Relaxed structures from a DFT study of Ti on Al's site in a stack of amorphous Al2O3 between TiN(001) electrodes with 5.2 more O per nm²

They can include metastable forms and reference structures, such as a clean host or a free molecule. Learned potentials proposed many of the starting structures, and made any amorphous part.

A periodic cell (Al67N65O114Ti66), relaxed in r2SCAN:
312
Lattice="10.79 0 0 0 10.79 0 0.1492 -0.0123 27.499" pbc="T T T"
Ti 8.813 4.153 0.039
N 0.963 0.545 0.146
N 9.299 2.177 0.137
N 6.789 3.821 0.144
N 0.163 4.611 0.109
Ti 2.307 5.028 0.085
N 4.313 5.47 0.088
N 8.478 6.352 0.118
Ti 10.616 6.853 0.095
Ti 8.058 8.485 0.08
N 7.615 10.462 0.141
N 5.141 1.32 0.153
N 2.662 2.981 0.153
N 1.826 7.162 0.236
N 5.93 7.959 0.192
N 10.11 8.843 0.187
N 3.486 9.616 0.206
N 8.865 4.235 2.139
N 9.698 0.103 2.2
Ti 0.972 0.538 2.238
N 3.064 0.917 2.211
Ti 5.137 1.343 2.216
N 7.207 1.749 2.2
Ti 9.289 2.137 2.22
N 0.577 2.578 2.183
Ti 2.681 2.974 2.232
N 4.721 3.402 2.231
Ti 6.76 3.796 2.22
Ti 0.169 4.608 2.2
N 2.239 5.059 2.19
Ti 4.321 5.467 2.244
N 6.378 5.898 2.163
Ti 8.443 6.324 2.199
N 10.536 6.736 2.19
N 3.892 7.554 2.224
Ti 5.917 7.979 2.225
N 8.033 8.403 2.18
N 1.405 9.239 2.226
Ti 3.482 9.641 2.243
N 5.548 10.053 2.208
Ti 7.617 10.489 2.237
Ti 1.855 7.163 2.261
Ti 10.122 8.863 2.264
Ti 9.699 0.097 4.332
N 0.984 0.506 4.331
N 5.139 1.331 4.327
Ti 7.21 1.75 4.345
N 9.286 2.163 4.322
N 2.647 2.992 4.331
N 6.793 3.823 4.332
Ti 8.869 4.245 4.314
N 0.156 4.656 4.318
Ti 2.229 5.068 4.315
Ti 6.382 5.89 4.317
N 8.455 6.316 4.318
Ti 10.527 6.73 4.3
N 1.814 7.145 4.349
N 5.964 7.973 4.333
Ti 8.039 8.391 4.306
Ti 1.396 9.219 4.337
N 3.474 9.631 4.338
Ti 5.551 10.049 4.349
N 7.627 10.468 4.335
Ti 3.067 0.913 4.354
Ti 0.574 2.583 4.353
Ti 4.725 3.404 4.369
N 4.306 5.479 4.351
Ti 3.886 7.558 4.371
N 10.114 8.811 4.352
Ti 0.975 0.481 6.433
Ti 5.142 1.314 6.423
Ti 9.302 2.142 6.43
Ti 2.636 2.99 6.429
Ti 0.146 4.681 6.419
Ti 8.479 6.35 6.422
N 10.517 6.735 6.447
Ti 5.989 7.98 6.424
Ti 3.467 9.624 6.424
Ti 7.65 10.45 6.429
N 9.705 0.085 6.463
N 3.058 0.911 6.485
N 7.219 1.741 6.476
N 0.571 2.586 6.487
N 4.718 3.403 6.499
Ti 6.803 3.828 6.451
N 8.875 4.245 6.476
N 2.22 5.069 6.485
Ti 4.295 5.488 6.469
N 6.388 5.901 6.476
Ti 1.768 7.148 6.455
N 3.89 7.557 6.498
N 8.042 8.395 6.484
Ti 10.104 8.806 6.463
N 1.391 9.215 6.473
N 5.556 10.042 6.476
N 1.017 0.505 8.489
N 5.127 1.32 8.489
N 9.305 2.165 8.477
N 2.643 2.974 8.506
N 6.81 3.809 8.504
N 4.311 5.489 8.53
N 8.442 6.345 8.505
N 1.775 7.133 8.482
N 5.991 7.971 8.507
N 10.086 8.808 8.534
N 3.477 9.62 8.498
N 7.639 10.463 8.536
Ti 4.66 3.322 8.64
Ti 8.904 4.229 8.641
N 0.133 4.686 8.56
Ti 3.91 7.604 8.643
Ti 3.052 0.874 8.677
Ti 7.236 1.691 8.668
Ti 0.598 2.567 8.665
Ti 2.143 5.107 8.728
Ti 6.463 5.95 8.682
Ti 5.54 10.044 8.727
Ti 8.001 8.451 8.847
Ti 1.398 9.191 8.803
Ti 9.761 0.105 8.878
Ti 10.431 6.772 8.973
O 7.173 1.932 10.469
O 4.839 3.59 10.515
O 8.645 4.138 10.545
O 2.483 5.181 10.506
O 6.282 5.592 10.488
O 3.913 7.318 10.521
O 1.554 8.993 10.514
O 5.504 9.962 10.538
O 10.004 0.178 10.56
O 3.108 0.925 10.6
O 0.573 2.632 10.589
Al 4.393 5.526 10.699
O 10.13 6.903 10.699
Al 6.766 3.78 10.805
O 7.883 8.538 10.786
Al 10.004 3.462 11.477
Al 2.634 8.097 11.545
Al 1.966 1.916 11.608
Al 4.37 0.156 11.72
Al 9.245 7.979 11.808
Al 6.83 9.65 11.902
Al 7.325 1.484 12.23
O 2.661 3.385 12.258
Al 1.91 5.006 12.256
O 3.575 9.391 12.341
Al 10.095 0.094 12.377
O 9.109 2.248 12.431
O 8.261 10.672 12.382
O 5.976 0.327 12.533
O 6.396 3.122 12.502
O 0.161 4.559 12.465
O 4.448 5.257 12.453
O 10.431 9.103 12.527
Al 4.495 3.329 12.633
O 1.978 6.802 12.551
O 1.037 0.897 12.691
O 4.019 1.503 12.918
O 6.042 8.558 13.188
O 8.627 7.754 13.498
Al 4.392 8.769 13.768
Al 10.419 8.339 14.14
O 10.043 0.566 14.248
Al 9.317 2.444 14.182
Al 4.831 5.654 14.159
O 8.963 4.237 14.302
Al 10.791 4.641 14.326
O 1.92 4.963 14.323
O 6.548 6.106 14.443
O 10.714 6.546 14.449
Al 1.966 6.856 14.428
O 3.848 7.183 14.385
O 1.469 8.621 14.427
Al 0.994 1.272 14.481
O 4.434 3.903 14.464
Al 7.122 7.947 14.456
Al 4.048 1.06 14.631
O 0.186 2.845 14.63
O 2.599 2.011 14.908
O 3.86 10.066 14.903
O 7.995 1.609 15.006
Al 2.837 3.708 15.234
Al 7.78 5.105 15.199
O 7.391 9.717 15.26
Al 8.841 10.711 15.367
Al 2.293 9.542 15.639
O 9.849 9.082 15.661
O 1.351 0.182 15.893
O 5.197 1.495 15.904
Al 6.742 2.278 15.954
O 8.659 6.335 16.231
O 1.53 6.85 16.236
O 6.124 7.922 16.162
O 6.962 3.98 16.273
Al 10.574 6.454 16.255
O 10.68 4.728 16.399
O 4.348 5.529 16.549
Al 6.829 9.39 16.883
O 2.36 3.7 16.998
O 8.926 0.128 17.217
Al 5.423 6.685 17.151
O 2.824 8.812 17.198
Al 9.823 9.288 17.432
Al 0.633 3.63 17.506
Al 1.349 0.69 17.638
O 10.834 1.958 17.567
O 6.949 1.886 17.713
O 3.28 0.864 17.822
Al 5.085 1.402 17.8
Al 1.784 7.424 17.834
O 10.38 7.462 17.812
Al 3.611 4.662 17.895
O 8.09 8.598 17.926
O 5.623 10.219 17.896
Ti 8.332 6.784 17.982
O 0.578 9.872 18.02
Al 6.867 3.75 18.145
O 6.76 5.864 18.109
O 4.866 3.315 18.182
Al 4.144 9.257 18.227
Al 9.063 1.658 18.269
O 8.729 3.511 18.367
O 2.371 5.882 18.519
O 4.76 7.601 18.51
O 0.397 3.931 19.326
O 1.477 0.709 19.55
O 9.243 6.12 19.546
Al 3.209 1.013 19.622
O 1.402 7.859 19.594
O 5.042 1.246 19.742
Al 9.477 4.339 19.713
O 4.34 5.268 19.811
Al 0.924 9.796 19.788
O 3.75 9.899 19.833
O 6.625 3.796 19.893
O 9.211 1.21 20.034
Al 10.464 7.429 19.986
Al 5.265 6.911 20.139
O 9.974 9.198 20.065
O 3.073 2.762 20.187
Al 4.864 3.35 20.152
Al 2.78 6.23 20.208
Al 5.641 10.317 20.318
O 6.218 8.533 20.401
Al 1.532 3.451 20.651
Al 8.832 10.325 21.034
O 3.736 7.465 21.089
O 7.104 0.162 21.224
O 1.846 5.125 21.218
O 6.566 6.203 21.248
O 8.898 3.848 21.312
O 1.653 9.756 21.422
Al 6.92 4.375 21.537
Al 9.641 2.094 21.675
O 10.663 6.866 21.691
Al 3.374 9.167 21.651
Al 6.992 7.843 21.837
O 0.553 2.657 21.868
O 5.352 3.454 21.926
O 8.514 8.681 22.043
O 4.89 10.094 21.972
O 9.917 0.304 22.247
Al 0.942 5.745 22.572
Al 6.037 0.393 22.742
Al 0.68 10.42 22.771
Al 9.758 7.793 22.935
O 7.292 4.628 23.28
O 9.028 2.429 23.411
O 2.756 3.507 23.432
O 1.639 0.914 23.526
O 4.721 1.375 23.453
Al 4.5 3.323 23.549
O 6.414 7.731 23.517
O 0.254 8.853 23.533
O 3.027 9.433 23.485
Al 1.243 2.703 23.647
O 0.13 4.557 23.623
O 2.021 6.709 23.571
Al 9.007 4.302 23.689
O 9 6.439 23.744
O 4.686 5.292 23.794
O 7.347 10.614 23.826
Al 3.301 0.375 24.014
Al 6.29 5.941 23.993
Al 1.87 8.341 24.284
Al 8.524 1.073 24.479
Al 3.248 5.856 24.583
Al 6.946 9.036 24.664
O 0.689 2.866 25.446
O 4.863 3.322 25.402
O 9.722 0.25 25.471
O 9.194 4.513 25.536
Al 0.334 4.75 25.531
Al 8.746 6.468 25.542
O 3.721 7.327 25.5
O 7.429 1.824 25.616
O 6.904 6.012 25.63
O 8.235 8.286 25.62
O 5.652 9.715 25.609
O 3.248 0.773 25.684
O 2.139 5.076 25.696
O 10.631 6.549 25.754
O 1.57 9.138 25.764
Ti 4.885 3.364 27.116
Ti 9.852 0.102 27.232
Ti 7.323 1.717 27.348
Ti 0.745 2.506 27.293
Ti 3.973 7.548 27.266
Ti 3.235 0.911 27.398
Ti 5.644 9.996 27.355
Ti 6.466 5.905 27.491
Ti 1.552 9.266 27.481

A periodic cell (Al67N65O114Ti66), relaxed in r2SCAN:
312
Lattice="10.79 0 0 0 10.79 0 0.1492 -0.0123 27.499" pbc="T T T"
Ti 8.819 4.143 0.047
Ti 6.319 5.899 0.01
N 0.968 0.537 0.141
N 9.304 2.171 0.138
N 6.792 3.813 0.147
N 0.168 4.609 0.113
Ti 2.314 5.025 0.095
N 4.321 5.452 0.104
N 8.48 6.348 0.122
Ti 10.624 6.851 0.097
Ti 8.057 8.483 0.079
N 7.623 10.459 0.141
N 5.145 1.317 0.151
N 2.667 2.975 0.153
N 1.832 7.155 0.243
N 5.944 7.957 0.201
N 10.117 8.839 0.182
N 3.495 9.616 0.213
N 8.871 4.229 2.143
N 9.705 0.098 2.202
Ti 0.978 0.531 2.237
N 3.07 0.912 2.213
Ti 5.143 1.339 2.217
N 7.213 1.743 2.202
Ti 9.296 2.129 2.223
N 0.583 2.572 2.184
Ti 2.687 2.965 2.233
N 4.727 3.394 2.236
Ti 6.766 3.788 2.225
Ti 0.175 4.604 2.203
N 2.245 5.053 2.195
Ti 4.327 5.455 2.249
N 6.384 5.891 2.17
Ti 8.451 6.32 2.201
N 10.541 6.732 2.191
N 3.9 7.548 2.225
Ti 5.928 7.978 2.231
N 8.04 8.399 2.18
N 1.411 9.234 2.225
Ti 3.488 9.641 2.248
N 5.555 10.049 2.212
Ti 7.625 10.485 2.239
Ti 1.859 7.159 2.265
Ti 10.127 8.86 2.263
Ti 9.706 0.092 4.335
N 0.991 0.499 4.332
N 5.145 1.325 4.329
Ti 7.217 1.744 4.347
N 9.293 2.157 4.322
N 2.654 2.986 4.333
N 6.799 3.816 4.334
Ti 8.877 4.239 4.314
N 0.163 4.651 4.319
Ti 2.235 5.062 4.317
Ti 6.388 5.885 4.318
N 8.461 6.311 4.319
Ti 10.534 6.724 4.302
N 5.971 7.968 4.336
Ti 8.046 8.386 4.309
Ti 1.403 9.213 4.338
N 3.481 9.626 4.341
N 7.634 10.462 4.336
Ti 3.073 0.907 4.357
Ti 0.58 2.577 4.356
Ti 4.731 3.397 4.372
N 4.313 5.473 4.355
N 1.82 7.14 4.353
Ti 3.893 7.553 4.371
N 10.121 8.805 4.352
Ti 5.558 10.044 4.35
Ti 0.985 0.472 6.435
Ti 5.148 1.306 6.425
Ti 9.308 2.135 6.429
Ti 2.644 2.983 6.431
Ti 0.153 4.678 6.42
Ti 8.484 6.344 6.423
N 10.525 6.729 6.45
Ti 5.993 7.974 6.426
Ti 3.474 9.618 6.428
Ti 7.655 10.443 6.43
N 9.712 0.079 6.465
N 3.066 0.904 6.49
N 7.225 1.735 6.476
N 0.578 2.579 6.487
N 4.725 3.397 6.499
Ti 6.808 3.825 6.451
N 8.882 4.239 6.476
N 2.227 5.063 6.487
Ti 4.301 5.482 6.471
N 6.394 5.896 6.478
Ti 1.777 7.143 6.457
N 3.897 7.551 6.501
N 8.049 8.39 6.487
Ti 10.113 8.8 6.465
N 1.399 9.209 6.476
N 5.562 10.036 6.476
N 1.026 0.498 8.492
N 5.134 1.312 8.49
N 9.311 2.158 8.474
N 2.651 2.966 8.508
N 6.817 3.807 8.5
N 4.317 5.484 8.532
N 8.447 6.338 8.502
N 1.783 7.125 8.487
N 5.995 7.964 8.507
N 10.095 8.802 8.533
N 3.482 9.614 8.5
N 7.644 10.458 8.536
Ti 0.602 2.562 8.645
Ti 4.668 3.315 8.642
Ti 8.907 4.225 8.638
N 0.14 4.679 8.558
Ti 3.063 0.868 8.683
Ti 7.244 1.684 8.661
Ti 2.152 5.099 8.734
Ti 6.467 5.943 8.685
Ti 3.917 7.595 8.653
Ti 5.542 10.036 8.741
Ti 8.007 8.445 8.831
Ti 1.409 9.183 8.812
Ti 9.768 0.098 8.872
Ti 10.44 6.762 8.965
O 7.188 1.936 10.46
O 4.854 3.581 10.505
O 8.649 4.138 10.542
O 2.497 5.157 10.511
O 6.285 5.587 10.495
O 3.923 7.307 10.531
O 1.581 8.988 10.522
O 5.484 9.934 10.538
O 10.009 0.17 10.555
O 3.133 0.929 10.621
O 0.57 2.623 10.575
Al 4.399 5.508 10.705
O 10.132 6.886 10.689
Al 6.77 3.775 10.808
O 7.883 8.535 10.769
Al 10.012 3.461 11.464
Al 1.947 1.912 11.572
Al 2.657 8.096 11.565
Al 4.368 0.156 11.76
Al 9.235 7.958 11.789
Al 6.832 9.636 11.891
Al 7.346 1.477 12.21
O 2.679 3.338 12.261
Al 1.954 4.982 12.272
Al 10.108 0.069 12.365
O 9.123 2.234 12.413
O 0.191 4.541 12.448
O 3.574 9.396 12.386
O 8.274 10.653 12.398
O 6.001 0.331 12.483
O 6.405 3.114 12.506
O 4.426 5.223 12.461
O 10.435 9.078 12.497
O 1.999 6.79 12.554
O 1.062 0.875 12.675
Al 4.502 3.292 12.681
O 4.074 1.481 13.014
O 6.025 8.563 13.168
O 8.616 7.729 13.469
Al 4.399 8.779 13.818
Al 10.421 8.307 14.098
O 10.059 0.55 14.229
Al 9.341 2.422 14.162
Al 4.826 5.647 14.154
O 8.965 4.212 14.273
Al 10.808 4.619 14.297
O 1.942 4.936 14.313
Al 1.027 1.276 14.445
O 6.534 6.124 14.414
O 10.733 6.528 14.403
Al 1.984 6.85 14.428
O 3.853 7.177 14.388
Al 7.101 7.953 14.443
O 1.462 8.626 14.43
O 4.438 3.896 14.5
O 0.21 2.827 14.593
Al 4.102 1.068 14.735
O 8.037 1.598 15.02
O 2.627 1.998 14.981
O 3.839 10.071 14.972
Al 7.786 5.128 15.142
O 7.378 9.661 15.222
Al 2.842 3.716 15.294
Al 8.809 10.656 15.283
O 9.836 9.069 15.594
Al 2.239 9.562 15.661
O 1.276 0.213 15.918
O 5.344 1.475 15.961
Al 6.837 2.348 15.967
O 6.013 8.007 16.118
O 6.92 4.05 16.233
O 8.658 6.317 16.184
Al 10.596 6.414 16.193
O 1.576 6.799 16.208
O 10.692 4.687 16.311
O 4.267 5.542 16.582
Al 6.919 9.363 16.93
O 2.3 3.648 17.073
Al 5.27 6.814 17.122
O 8.665 10.709 17.189
O 2.626 8.899 17.265
Al 9.678 9.063 17.355
O 10.492 1.986 17.52
Al 0.535 3.625 17.503
Al 0.927 0.657 17.579
O 10.444 7.386 17.699
O 3.59 0.614 17.775
Al 5.246 1.388 17.844
O 7.192 2.051 17.764
Al 1.664 7.416 17.835
O 8.078 8.36 17.906
Al 3.566 4.678 17.95
Ti 8.356 6.472 18.015
O 4.907 3.308 18.14
Al 6.789 3.998 18.13
O 6.561 5.992 18.13
Al 4.052 9.518 18.131
O 0.224 9.918 18.058
O 5.81 10.242 18.061
Al 8.861 1.381 18.25
O 8.583 4.451 18.292
O 4.623 7.769 18.458
O 2.264 5.893 18.556
O 1.495 0.721 19.293
O 0.309 3.904 19.311
Al 3.232 1.01 19.501
O 1.319 7.971 19.594
O 4.309 5.292 19.721
O 9.31 6.335 19.74
Al 0.866 9.838 19.749
O 5.079 1.318 19.767
Al 9.481 4.55 19.782
O 6.61 3.789 19.887
O 3.744 9.972 19.854
O 9.152 1.249 20.006
Al 5.261 6.977 20.013
O 3.034 2.755 20.092
Al 4.881 3.259 20.131
Al 2.79 6.23 20.206
Al 10.477 7.55 20.224
O 9.971 9.265 20.245
Al 5.662 10.289 20.26
O 6.238 8.526 20.372
Al 1.508 3.462 20.621
O 3.709 7.499 21.048
Al 8.777 10.303 21.14
O 7.09 0.171 21.216
O 1.822 5.133 21.208
O 6.5 6.206 21.21
O 8.875 3.893 21.295
O 1.636 9.923 21.369
Al 6.85 4.412 21.525
Al 9.589 2.151 21.646
Al 3.36 9.223 21.591
O 0.526 2.655 21.826
Al 6.94 7.82 21.834
O 5.296 3.474 21.906
O 10.729 6.911 21.855
O 4.92 10.048 21.954
O 8.466 8.657 22.129
O 9.851 0.372 22.279
Al 1.007 5.735 22.633
Al 6.006 0.385 22.726
Al 0.638 10.491 22.742
Al 9.724 7.799 23.043
O 7.251 4.641 23.265
O 4.683 1.377 23.415
O 9.003 2.479 23.402
O 2.718 3.503 23.385
O 2.984 9.478 23.432
O 1.589 0.949 23.548
Al 4.458 3.339 23.535
O 6.383 7.713 23.527
O 0.218 8.931 23.529
Al 1.196 2.733 23.636
O 0.138 4.546 23.635
O 2.053 6.749 23.619
Al 8.976 4.344 23.696
O 4.655 5.287 23.809
O 8.974 6.397 23.774
O 7.329 10.629 23.814
Al 3.259 0.409 23.996
Al 6.259 5.938 24.016
Al 1.82 8.407 24.226
Al 8.517 1.092 24.453
Al 3.275 5.918 24.646
Al 6.94 9.035 24.648
O 4.841 3.307 25.391
O 9.711 0.263 25.457
O 0.689 2.874 25.458
Al 0.336 4.749 25.546
O 7.431 1.827 25.614
O 9.189 4.506 25.55
O 6.892 5.994 25.645
Al 8.727 6.446 25.574
O 3.839 7.329 25.556
O 8.236 8.278 25.603
O 5.667 9.722 25.615
O 3.247 0.762 25.677
O 2.148 5.086 25.701
O 10.623 6.547 25.753
O 1.601 9.102 25.762
Ti 4.883 3.353 27.106
Ti 9.855 0.1 27.217
Ti 7.328 1.716 27.344
Ti 0.753 2.501 27.296
Ti 4.003 7.551 27.315
Ti 3.24 0.9 27.392
Ti 5.654 9.999 27.355
Ti 1.564 9.255 27.48

A periodic cell (Al67N65O114Ti66), relaxed in r2SCAN:
312
Lattice="10.79 0 0 0 10.79 0 0.1492 -0.0123 27.499" pbc="T T T"
Ti 8.824 4.154 0.033
N 0.973 0.534 0.14
N 9.307 2.171 0.137
N 2.672 2.973 0.149
N 6.799 3.814 0.14
N 0.174 4.604 0.106
Ti 2.317 5.019 0.081
N 4.326 5.454 0.092
N 8.486 6.343 0.116
Ti 10.622 6.842 0.09
Ti 8.063 8.471 0.072
N 7.623 10.453 0.144
N 5.15 1.313 0.153
N 1.836 7.152 0.234
N 5.943 7.951 0.193
N 10.12 8.834 0.184
N 3.494 9.61 0.203
N 8.872 4.232 2.139
N 9.704 0.099 2.199
Ti 0.978 0.532 2.235
N 3.07 0.914 2.21
Ti 5.144 1.341 2.215
N 7.213 1.746 2.201
Ti 9.294 2.134 2.219
N 0.583 2.574 2.181
Ti 2.687 2.969 2.23
N 4.728 3.398 2.233
Ti 6.767 3.794 2.22
Ti 0.176 4.606 2.2
N 2.246 5.055 2.188
Ti 4.329 5.461 2.242
N 6.385 5.893 2.164
Ti 8.448 6.32 2.199
N 10.542 6.732 2.189
N 3.899 7.55 2.223
Ti 5.925 7.975 2.225
N 8.039 8.399 2.18
N 1.411 9.235 2.221
Ti 3.487 9.64 2.24
N 5.554 10.05 2.21
Ti 7.624 10.484 2.235
Ti 1.862 7.16 2.257
Ti 10.129 8.859 2.261
Ti 9.702 0.099 4.333
N 0.986 0.507 4.331
N 5.141 1.332 4.328
Ti 7.213 1.751 4.346
N 9.289 2.165 4.324
N 2.649 2.993 4.332
N 6.796 3.824 4.333
Ti 8.873 4.245 4.316
N 0.158 4.657 4.318
Ti 2.23 5.07 4.315
Ti 6.385 5.892 4.321
N 8.457 6.317 4.318
Ti 10.528 6.73 4.3
N 1.816 7.147 4.348
N 5.967 7.974 4.333
Ti 8.041 8.392 4.308
Ti 1.399 9.221 4.336
N 3.476 9.633 4.337
N 7.629 10.469 4.337
Ti 3.068 0.914 4.356
Ti 0.576 2.584 4.352
Ti 4.726 3.404 4.373
N 4.309 5.481 4.352
Ti 3.89 7.56 4.372
N 10.116 8.812 4.351
Ti 5.553 10.052 4.353
Ti 0.97 0.489 6.435
Ti 5.142 1.322 6.426
Ti 9.301 2.147 6.434
Ti 2.632 2.996 6.431
Ti 0.145 4.686 6.42
Ti 8.479 6.357 6.423
N 10.516 6.741 6.447
Ti 5.989 7.987 6.425
Ti 3.463 9.63 6.424
Ti 7.652 10.457 6.433
N 9.704 0.092 6.466
N 3.056 0.917 6.486
N 7.218 1.747 6.481
N 0.568 2.592 6.491
N 4.715 3.409 6.503
Ti 6.801 3.833 6.455
N 8.874 4.25 6.479
N 2.217 5.076 6.485
Ti 4.292 5.493 6.471
N 6.387 5.907 6.48
Ti 1.766 7.154 6.455
N 3.889 7.564 6.499
N 8.042 8.402 6.486
Ti 10.103 8.813 6.464
N 1.389 9.222 6.474
N 5.554 10.049 6.481
N 1.009 0.516 8.493
N 5.123 1.331 8.493
N 9.302 2.174 8.486
N 2.635 2.986 8.511
N 6.805 3.817 8.511
N 4.3 5.499 8.537
N 8.44 6.358 8.508
N 1.768 7.145 8.479
N 5.988 7.983 8.512
N 10.082 8.819 8.538
N 3.471 9.631 8.503
N 7.638 10.474 8.541
Ti 4.652 3.33 8.637
Ti 8.902 4.239 8.643
N 0.127 4.697 8.562
Ti 3.903 7.619 8.64
Ti 3.042 0.882 8.675
Ti 7.232 1.701 8.681
Ti 0.593 2.581 8.685
Ti 2.133 5.122 8.732
Ti 6.461 5.964 8.678
Ti 5.536 10.056 8.719
Ti 1.391 9.198 8.807
Ti 9.76 0.118 8.89
Ti 7.997 8.465 8.854
Ti 10.423 6.785 8.98
O 7.161 1.948 10.483
O 4.818 3.608 10.525
O 8.64 4.164 10.545
O 2.45 5.216 10.515
O 6.275 5.608 10.481
O 3.895 7.336 10.52
O 1.531 8.994 10.52
O 5.508 9.996 10.541
O 10.002 0.198 10.574
O 3.084 0.939 10.592
O 0.571 2.677 10.611
Al 4.378 5.547 10.678
O 10.123 6.924 10.711
Al 6.76 3.8 10.799
O 7.879 8.565 10.799
Al 9.996 3.509 11.498
Al 1.982 1.951 11.633
Al 2.616 8.104 11.551
Al 4.361 0.172 11.7
Al 9.238 8.001 11.819
Al 6.82 9.687 11.901
Al 7.305 1.521 12.26
O 2.636 3.448 12.277
Al 1.861 5.05 12.268
O 3.566 9.401 12.327
Al 10.086 0.121 12.392
O 9.079 2.317 12.449
O 4.459 5.301 12.432
O 8.246 10.712 12.389
O 6.378 3.158 12.504
O 0.118 4.615 12.524
O 5.948 0.35 12.563
Al 4.482 3.379 12.599
O 1.961 6.829 12.596
O 10.407 9.128 12.563
O 1.024 0.943 12.707
O 3.98 1.55 12.856
O 6.036 8.574 13.181
O 8.625 7.746 13.516
Al 4.385 8.798 13.761
Al 4.845 5.696 14.114
O 10.015 0.641 14.245
Al 9.281 2.508 14.197
Al 10.382 8.339 14.174
O 8.93 4.293 14.396
Al 10.76 4.701 14.412
O 1.899 5.001 14.383
O 3.851 7.207 14.409
O 1.431 8.616 14.449
Al 0.963 1.355 14.486
O 4.446 3.958 14.46
O 6.54 6.138 14.488
Al 1.969 6.876 14.503
Al 7.11 7.979 14.458
Al 4.017 1.104 14.57
O 10.704 6.582 14.619
O 0.144 2.909 14.681
O 3.817 10.122 14.84
O 7.922 1.663 14.948
O 2.587 2.075 14.863
O 7.372 9.767 15.249
Al 2.858 3.754 15.25
Al 7.737 5.136 15.303
Al 8.819 10.769 15.35
O 9.818 9.145 15.647
Al 2.239 9.628 15.569
O 1.334 0.269 15.882
O 5.131 1.523 15.873
Al 6.676 2.306 15.924
O 6.034 8.014 16.141
O 6.932 4.002 16.395
O 8.546 6.335 16.378
Al 10.668 6.51 16.441
O 1.626 6.867 16.372
O 10.688 4.78 16.529
O 4.337 5.536 16.632
Al 6.784 9.45 16.862
O 2.416 3.669 17.018
Al 5.27 6.844 17.15
O 2.763 8.984 17.106
O 8.98 0.24 17.166
Al 9.79 9.348 17.413
Al 1.368 0.688 17.65
O 6.876 1.793 17.65
O 0.158 2.012 17.613
Al 0.717 3.69 17.585
Al 5.086 1.376 17.792
O 3.338 0.714 17.871
Al 2.331 7.371 17.887
O 10.216 7.546 17.872
O 8.058 8.752 17.905
O 5.612 10.239 17.927
Al 3.667 4.593 17.962
O 0.496 9.975 18.033
Ti 8.244 6.913 18.055
O 4.873 3.23 18.209
Al 6.917 3.505 18.19
Al 3.993 9.537 18.171
Al 9.281 1.625 18.302
O 8.747 3.391 18.401
O 6.503 6.365 18.394
O 4.296 7.678 18.418
O 2.372 5.732 18.637
O 0.393 3.927 19.396
O 1.463 7.913 19.444
O 9.211 6.088 19.509
O 1.517 0.695 19.567
Al 3.233 0.998 19.704
Al 9.46 4.325 19.718
O 5.061 1.246 19.793
O 4.415 5.196 19.794
Al 10.535 7.405 19.83
Al 0.946 9.761 19.761
O 6.654 3.806 19.879
Al 5.381 6.837 19.946
O 3.762 9.927 19.892
O 9.278 1.169 20.046
O 10.017 9.162 20.103
O 3.084 2.75 20.202
Al 4.904 3.273 20.174
Al 2.905 6.086 20.302
O 6.223 8.478 20.26
Al 5.665 10.256 20.286
Al 1.538 3.415 20.701
Al 8.851 10.275 21.024
O 3.797 7.403 21.074
O 7.124 0.124 21.183
O 8.893 3.823 21.32
O 1.915 5.054 21.308
O 6.563 6.184 21.253
O 1.673 9.709 21.408
Al 6.938 4.382 21.544
O 10.703 6.832 21.59
Al 3.406 9.093 21.639
Al 9.643 2.06 21.69
Al 6.905 7.847 21.8
O 0.555 2.604 21.895
O 5.392 3.419 21.93
O 8.459 8.645 21.997
O 4.993 9.928 21.98
O 9.894 0.272 22.269
Al 0.936 5.744 22.569
Al 6.059 0.325 22.715
Al 0.673 10.388 22.727
Al 9.746 7.753 22.813
O 7.302 4.62 23.288
O 4.724 1.298 23.398
O 9.034 2.412 23.419
O 2.781 3.388 23.431
O 1.623 0.85 23.538
Al 4.517 3.273 23.548
O 6.41 7.706 23.513
O 0.221 8.817 23.477
O 3.034 9.395 23.47
O 0.145 4.54 23.619
O 2.023 6.702 23.579
Al 1.252 2.643 23.663
Al 9.02 4.287 23.68
O 9.048 6.42 23.708
O 4.677 5.256 23.792
O 7.367 10.584 23.813
Al 3.298 0.334 24.006
Al 6.28 5.923 23.984
Al 1.813 8.343 24.236
Al 8.536 1.043 24.47
Al 3.267 5.872 24.593
Al 6.955 9.009 24.65
O 4.895 3.278 25.393
O 9.731 0.231 25.476
O 0.696 2.85 25.45
O 9.206 4.509 25.529
Al 0.35 4.738 25.517
Al 8.768 6.463 25.508
O 3.795 7.3 25.521
O 7.443 1.795 25.614
O 6.918 6.002 25.618
O 8.242 8.268 25.616
O 5.675 9.705 25.608
O 3.266 0.758 25.674
O 2.158 5.062 25.686
O 1.574 9.102 25.745
O 10.645 6.538 25.751
Ti 4.898 3.349 27.108
Ti 9.861 0.09 27.235
Ti 7.336 1.711 27.344
Ti 0.75 2.498 27.298
Ti 3.996 7.539 27.278
Ti 5.656 9.992 27.348
Ti 3.242 0.901 27.388
Ti 6.483 5.892 27.478
Ti 1.564 9.252 27.465
